crystal  space group  case  theory  remark  result
CrSi  P213  -  r2SCAN  -  density of states within about 0.4 eV of the Fermi level 0.918 states/eV per atom
GeSiO<sub>4</sub>  Cmmm  Ga replacing Si, site fraction 1/8  PET-MAD-S 1.6 (machine-learned potential)  -  substitution energy 3.99 eV
tungsten molybdenum telluride WMoTe<sub>4</sub>  P-6m2  Fe replacing W, site fraction 1/4  PET-OMat-S (machine-learned potential)  doubtful: it includes the strain energy of another functional's geometry  substitution energy 0.82 eV
RhCo  P-6m2  (11-20) surface, 6.5 Å film  LDA  -  calculated band gap 0.00 eV
BaCdSbF  P4/nmm  (100) surface, 7.0 Å film  r²SCAN+D3(BJ)  -  calculated band gap 0.64 eV
TiGeO<sub>4</sub>  Cmmm  -  HSE06  -  calculated smallest direct gap 2.760 eV
SnGeSe<sub>3</sub>S  -  atomically thin sheet  PBE  doubtful: it includes the strain energy of another functional's geometry  energy of mixing from SnGeSe4 and SnGeS4 as such sheets 0.730 meV/atom
Li2ZnCl4  Fd-3m  -  PBE  -  formation energy -1.55 eV/atom
GaAl<sub>3</sub>Sb<sub>2</sub>As<sub>2</sub>  Pm  -  PET-MAD-S 1.6 (machine-learned potential)  -  volume 26.0 Å³/atom
SnHgS2  R3m  sheet, 1 layer  LDA  -  cleavage energy 0.80 J/m2
Na<sub>4</sub>Br<sub>3</sub>Cl  Pm-3m  -  PBEsol  -  mean electronic relative permittivity 2.841; long-wavelength refractive index (mean over directions) 1.685; birefringence (extraordinary less ordinary index) 0.000
B<sub>6</sub>P<sub>5</sub>As  Cm  S replacing P (site 4 of 5), site fraction 1/15  PET-OMat-S (machine-learned potential)  -  substitution energy 1.28 eV